DFT results

1. VSr2O4Cl (No. 57), (100) face, Cl-terminated, with Sr beneath, from the bulk band edges: HSE06 VBM depth below vacuum 7.66 eV
2. Rb2MnCl4 (I4/mmm), (101) surface, ending in half a plane of Cl over Rb, from the bulk band edges: HSE06 VBM depth below vacuum 6.45 eV
3. CrBiO4F (No. 12), (110) face, F-terminated, with O beneath, from the bulk band edges: r2SCAN VBM depth below vacuum 8.16 eV
4. MnY2Se4 (No. 227), (100) face, terminated by half a plane of Mn, with Y2Se4 beneath, from the bulk band edges: r2SCAN+rVV10 VBM depth below vacuum 5.61 eV
5. RuNiSrO6 (No. 5), (001) face, terminated by half a plane of Sr, with 3 O beneath, from the bulk band edges: HSE06 VBM depth below vacuum 4.42 eV
6. 3R-silver ferrite, (01-15) face, terminated by half a plane of Ag, with O beneath, from the bulk band edges: r2SCAN+U VBM depth below vacuum 5.01 eV
7. barium manganese niobate (Ba3MnNb2O9) (No. 164), (10-11) face, terminated by half a plane of MnO2, with BaO beneath, from the bulk band edges: HSE06 VBM depth below vacuum 4.69 eV
8. Ga8As7P (No. 216), (100) face, terminated by half a plane of Ga, with As3P beneath, from the bulk band edges: r2SCAN VBM depth below vacuum 4.82 eV
9. CaFe2O4 (Pnma), (001) surface, ending in O over O and Ca, from the bulk band edges: HSE06 VBM depth below vacuum 6.50 eV
10. Cu2UO2(PO4)2 (C2/m), (100) surface, ending in half a plane of Cu over 2 O, from the bulk band edges: r2SCAN VBM depth below vacuum 8.80 eV
11. potassium hexachlorocadmate (K4CdCl6) (No. 167), (01-12) face, terminated by half a plane of K, with Cl beneath, from the bulk band edges: HSE06 VBM depth below vacuum 5.91 eV
12. VCaO3 (No. 2), (010) face, O-terminated, with Ca beneath, from the bulk band edges: r2SCAN+U VBM depth below vacuum 2.77 eV
13. SrRu2O6 (P63/mcm), (10-12) surface, ending in 2 O over Ru, from the bulk band edges: r2SCAN VBM depth below vacuum 6.06 eV
14. MgNi4O8 (R-3m), (01-12) surface, ending in 2 O over MgNi2, from the bulk band edges: HSE06 VBM depth below vacuum 8.16 eV
15. CsCoCl3·2H2O (Pcca), (100) surface, ending in CsCl over H, from the bulk band edges: r2SCAN+U VBM depth below vacuum 6.11 eV
16. ZrCu2Sr2Se5 (No. 12), (31-1) face, Cu-terminated, with SrSe beneath, from the bulk band edges: r2SCAN VBM depth below vacuum 4.04 eV
17. Sr3SbP (No. 62), (100) face, terminated by 2 Sr, with Sb beneath, from the bulk band edges: HSE06 VBM depth below vacuum 2.63 eV
18. SnBeAsP (No. 9), (010) face, P-terminated, with Be beneath, from the bulk band edges: r2SCAN VBM depth below vacuum 5.22 eV
19. normal spinel manganese gallate, (110) face, terminated by half a plane of Ga, with O beneath, from the bulk band edges: HSE06 VBM depth below vacuum 6.61 eV
20. Sr2Ca(PO4)2 (R-3m), (0001) surface, ending in Sr over 3 O, from the bulk band edges: HSE06 VBM depth below vacuum 5.06 eV
21. CdIn2SiAs4 (I-42m), (110) surface, ending in As over 2 In, from the bulk band edges: r2SCAN+rVV10 VBM depth below vacuum 5.15 eV
22. Ba4RbSb3O (No. 140), (100) face, terminated by 2 Ba, with Sb beneath, from the bulk band edges: HSE06 VBM depth below vacuum 2.58 eV
23. CsOH·3H2O (No. 14), (100) face, terminated by 2 H, with OH beneath, from the bulk band edges: r2SCAN+rVV10 VBM depth below vacuum 5.83 eV
24. AlCaB3O7 (No. 67), (201) face, O-terminated, with 2 B, half a plane of Ca, 2 O and 2 O beneath, from the bulk band edges: r2SCAN VBM depth below vacuum 6.70 eV